DFT results

GGA-PBEsol gives tetragonal WGeSi (space group #129) an a of 3.252 Å and a unit cell dimension c of 8.029 Å.
r2SCAN meta-GGA predicts that In3AlP3Sb (space group R3m) has an a of 4.205 Å and a unit cell dimension c of 41.51 Å.
GGA-PBEsol predicts that a Zr-on-Hf substitution (Zr_{Hf}) (site 2 of 3) in trigonal Hf3W3Al2C4 (space group #156) (site fraction 1/12) (remark: doubtful: the cells may differ in a second way, such as a distortion that only some of them made, so their differences needn't come from the stated change) has an a of 3.127 Å, a unit cell dimension c of 19.07 Å, a mean dopant–neighbour distance over the 3 closest atoms of 2.270 Å and a relative change in mean atomic volume of 0.250 %.
GGA-PBEsol predicts that a Sn-on-Pt substitution (Sn_{Pt}) (site 3 of 4) in triclinic Pt2PbO4 (space group #2) (site fraction 1/8) has an a of 5.598 Å, a unit-cell parameter b of 6.163 Å, a unit cell dimension c of 6.697 Å, a mean dopant–neighbour distance over the 4 closest atoms of 2.077 Å and a relative change in mean atomic volume of 1.839 %.
rVV10 gives S substituting for Te (site 2 of 4) in WMo3Se4Te4 (space group P3m1) (1 in 12) an a of 3.455 Å, a unit cell dimension c of 27.36 Å, a mean dopant–neighbour distance over the 3 closest atoms of 2.440 Å and a relative change in mean atomic volume of -1.188 %.
GGA-PBE gives monoclinic ordered SnGe0.5Si1.5N4 (space group #6) an a of 8.103 Å, a unit-cell parameter b of 3.112 Å and a unit cell dimension c of 8.178 Å.
rev-vdW-DF2 predicts that an Al-on-Zn substitution (Al_{Zn}) (site 1 of 2) in tetragonal Pb2ZnO3 (space group #99) (site fraction 1/4) has an a of 3.934 Å, a unit cell dimension c of 13.78 Å, a mean dopant–neighbour distance over the 4 closest atoms of 1.868 Å and a relative change in mean atomic volume of -0.965 %.
GGA-PBE predicts that tetragonal V2CN (space group #123) has an a of 2.928 Å, a unit cell dimension c of 4.160 Å, a D_calc of 5.955 g/cm^3, a mean nearest-neighbour distance of 2.070 Å and a shortest interatomic distance d_min of 2.070 Å.
GGA-PBE predicts that a Se-on-P substitution (Se_{P}) in tetragonal Sc2PBr3 (space group #123) (site fraction 1/4) has an a of 5.404 Å, a unit cell dimension c of 5.317 Å, a mean dopant–neighbour distance over the 4 closest atoms of 2.848 Å and a relative change in mean atomic volume of 1.131 %.
GGA-PBEsol predicts that a Hg-on-In substitution (Hg_{In}) in cubic KInSn (space group #216) (site fraction 1/8) has an a of 7.276 Å, a mean dopant–neighbour distance over the 4 closest atoms of 3.143 Å and a relative change in mean atomic volume of 0.391 %.
GGA-PBEsol predicts that a F-on-O substitution (F_{O}) (next to 3 Ru) in rhombohedral WRu3O8 (space group #148) (12.5% F-doped) has an a of 6.912 Å, a unit cell dimension c of 8.504 Å, a mean dopant–neighbour distance over the 3 closest atoms of 2.099 Å and a relative change in mean atomic volume of 2.022 %.
GGA-PBE gives a Sn-on-In substitution (Sn_{In}) in cubic ordered InSb0.75P0.25 (space group #215) (site fraction 1/16) an a of 6.482 Å, a mean dopant–neighbour distance over the 4 closest atoms of 2.834 Å and a relative change in mean atomic volume of 0.749 %.
GGA-PBE predicts that a Co-on-Fe substitution (Co_{Fe}) (next to 8 Fe and 4 Mn) in tetragonal MnFe2Ni2 (space group #107) (10% Co-doped) has an a of 2.479 Å, a unit cell dimension c of 17.61 Å, a mean dopant–neighbour distance over the 12 closest atoms of 2.464 Å and a relative change in mean atomic volume of 0.028 %.
GGA-PBEsol gives monoclinic AuIn2Sb2 (space group #13) an a of 6.556 Å, a unit-cell parameter b of 6.522 Å, a unit cell dimension c of 6.499 Å, a D_calc of 9.119 g/cm^3, a mean nearest-neighbour distance of 2.850 Å and an angle β between the conventional lattice vectors a and c of 118.6 °.
r2SCAN meta-GGA gives a 2D slab of ordered AlTe0.5Se0.125S0.375 an a of 7.718 Å, a unit-cell parameter b of 13.37 Å and a geometric thickness (center to center of the outermost atoms) of 5.016 Å.
r2SCAN+D3(BJ) predicts that an I-on-S substitution (I_{S}) (site 1 of 4) in monoclinic Mo3S4SeTe (space group #8) (site fraction 1/20) has an a of 13.31 Å, a unit-cell parameter b of 3.264 Å, a unit cell dimension c of 9.924 Å, a mean dopant–neighbour distance over the 3 closest atoms of 2.723 Å and a relative change in mean atomic volume of 2.630 %.
GGA-PBEsol predicts that wurtzite CdO ((0001) biaxial strain, ε∥ = -1%) has an a of 3.601 Å and a unit cell dimension c of 5.759 Å.
r2SCAN meta-GGA predicts that hexagonal Ba3Ac (space group #194) has an a of 8.734 Å and a unit cell dimension c of 7.025 Å.
PBE+D3(BJ) gives a Sb-on-Te substitution (Sb_{Te}) (site 3 of 4) in trigonal ordered MoS0.25Se0.75Te (space group #156) (site fraction 1/12) an a of 3.362 Å, a unit cell dimension c of 26.17 Å, a mean dopant–neighbour distance over the 3 closest atoms of 2.772 Å and a relative change in mean atomic volume of -0.808 %.
GGA-PBEsol predicts that an As-on-S substitution (As_{S}) (next to 2 Cu) in orthorhombic NaY2CuS4 (space group #63) (6.25% As-doped) has an a of 3.836 Å, a unit-cell parameter b of 13.00 Å, a unit cell dimension c of 13.52 Å, a mean dopant–neighbour distance over the 2 closest atoms of 2.399 Å and a relative change in mean atomic volume of 0.888 %.
GGA-PBEsol gives rhombohedral ordered SnS0.5Se0.5 (space group #166) an a of 4.137 Å, a unit cell dimension c of 20.23 Å, a D_calc of 5.791 g/cm^3, a mean nearest-neighbour distance of 2.903 Å and a shortest interatomic distance d_min of 2.883 Å.
GGA-PBE predicts that rhombohedral ordered ScIn0.5Al0.5O3 (space group #146) has an a of 5.290 Å, a unit cell dimension c of 13.98 Å, a D_calc of 4.817 g/cm^3, a mean nearest-neighbour distance of 2.002 Å and a mean Sc–neighbor distance (6 nearest neighbors) of 2.139 Å.
GGA-PBEsol gives monoclinic ordered Ge0.5Si4.5C (space group #6) an a of 6.270 Å, a unit-cell parameter b of 3.553 Å and a unit cell dimension c of 8.772 Å.
PBE+D3(BJ) gives a Zn-on-Ga substitution (Zn_{Ga}) (site 2 of 2) in 2H epsilon-GaSe (+1% biaxial strain in the (0001) plane, 1/16 doping) an a of 3.817 Å, a unit cell dimension c of 15.50 Å, a mean dopant–neighbour distance over the 4 closest atoms of 2.446 Å and a relative change in mean atomic volume of -1.833 %.